Formula; Space group; Case; Theory; Remark; Result
BaSi2O2N2; Pbcn; N-on-Si antisite; r2SCAN with HSE06 band edges; -; spectral width of the emission at T = 300 K (h⁺ capture, initial q = -2) 0.82 eV
tetragonal TbPO4; -; O interstitial; r2SCAN with HSE06 band edges; -; emission bandwidth at 300 K for electron capture by a center of charge -1 1.01 eV
Ca(SCN)2; C2/c; S-on-N antisite; r2SCAN with HSE06 band edges; -; emission bandwidth at 300 K for electron capture by a center of charge +1 0.53 eV
ordered CuBSe0.5S1.5; C2; Ho atom occupying a Cu lattice site; r2SCAN with HSE06 band edges; further charges may be stable; spectral width of the emission at T = 300 K (h⁺ capture, initial q = +1) 0.50 eV
ZrO2; Pca21; Ge atom occupying a Zr lattice site; r2SCAN with HSE06 band edges; -; spectral width of the emission at T = 300 K (h⁺ capture, initial q = -2) 0.70 eV
half-Heusler TiPtGe; -; H interstitial; r2SCAN with HSE06 band edges; -; emission bandwidth at 300 K for electron capture by a center of charge 0 0.20 eV
ordered Cd0.5Zn0.5GeP2; I-4; Tm atom occupying a Cd lattice site; r2SCAN with HSE06 band edges; -; spectral width of the emission at T = 300 K (h⁺ capture, initial q = 0) 0.20 eV
cubic perovskite CsCaF3; Pm-3m; interstitial F; r2SCAN with HSE06 band edges; -; emission bandwidth at 300 K for electron capture by a center of charge 0 0.97 eV